| Formula | Space group | Method | Result |
|---|---|---|---|
| C₄H₈ClNO₂S | P2₁/c, #14 | r2SCAN+rVV10 | average partial charge on carbon by Bader partitioning 0.34 e; average partial charge on hydrogen by Bader partitioning 0.31 e; average partial charge on oxygen by Bader partitioning -1.25 e; average partial charge on nitrogen by Bader partitioning -1.36 e; average partial charge on sulfur by Bader partitioning 0.77 e; average partial charge on chlorine by Bader partitioning -0.74 e |
| Ag₂CoF₆ | P2₁/c, #14 | r2SCAN+U | modulus of rigidity 12.1 GPa; E 32.4 GPa; Poisson's ratio 0.34; volumetric mass density 5.06 g cm⁻³; bulk modulus under hydrostatic loading 28.9 GPa; universal anisotropic index 2.9 |
| MgZn7Ga12 | R-3 | r²SCAN | electronic density of states at the Fermi level N(EF) 0.34 per eV per atom |
| Sc₂CuGe₂ | P4/mbm, #127 | r²SCAN | Drude plasma energy ħΩ_p 3.72 eV; rms band velocity at the Fermi level 4.47 ×10⁵ m/s; ρλ 16.6 ×10⁻¹⁶ Ω m²; lowest Drude plasma frequency 3.70 eV; largest principal plasma frequency 3.73 eV; product of resistivity and electron mean free path along the most favourable axis 14.9 ×10⁻¹⁶ Ω m² |